DFT results

compound	space group	system	theory	result	experiment
WV<sub>2</sub>S<sub>5</sub>Te	Cm, no. 8	at the lattice parameters of WMo<sub>2</sub>S<sub>5</sub>Te	HISS	computed electronic band gap 0.0 eV	-
PtAgCu<sub>3</sub>	R3m, no. 160	-	DFT (PBEsol)	elastic tensor component C<sub>33</sub> 276.8 GPa; elastic tensor component C<sub>44</sub> 44.04 GPa; Hill-averaged Poisson ratio 0.335; longitudinal acoustic velocity (polycrystalline average) 4.640 km/s; v<sub>t</sub> (polycrystal) 2.309 km/s; Debye characteristic temperature from elastic data 325.4 K	-
PbBi2S4	R-3m	-	r²SCAN+rVV10+SOC	formation energy -0.4 eV atom⁻¹	-
TiAuZnAl	F-43m, no. 216	-	SevenNet-l3i5 (machine-learned potential)	elastic tensor component C<sub>11</sub> 110.0 GPa; elastic tensor component C<sub>12</sub> 126.3 GPa; elastic tensor component C<sub>44</sub> 37.08 GPa	-
cadmium diarsenide	I4<sub>1</sub>22, no. 98	-	DFT-LDA	lowest zone-centre optic mode frequency (negative when imaginary) 51.65 1/cm	-
In<sub>5</sub>PSb<sub>4</sub>	R3m, no. 160	-	DFT (PBEsol)	D(E) averaged from about 0.2 eV below to about 0.2 eV above E<sub>F</sub> 0.047 states/eV per atom; G<sub>VRH</sub> 21.34 GPa; VRH Young's modulus 55.42 GPa; elastic tensor component C<sub>11</sub> 77.36 GPa; elastic tensor component C<sub>12</sub> 31.96 GPa; elastic tensor component C<sub>13</sub> 26.97 GPa	-
NaAlSiO<sub>4</sub>	I-4, no. 82	-	SCAN+rVV10	formation energy -3.1 eV atom⁻¹	NaAlSiO4 (nepheline, P63): formation enthalpy -2090.4 kJ/mol (298 K)
BaPtZn	P6<sub>3</sub>/mmc, no. 194	-	r²SCAN+D3(BJ)	formation energy -0.7 eV atom⁻¹	-